{"formula": "amorphous InGaZnO4", "case": "In atom (bonded to 5 O at 2.02 to 2.55 Å), defect-free, quenched sample 3", "xc": "r²SCAN", "remark": "such values missed their lab check, which had only other elements; a learned potential made the glass", "QCC C_Q for In-115 [MHz]": -122, "ηQ": 0.50}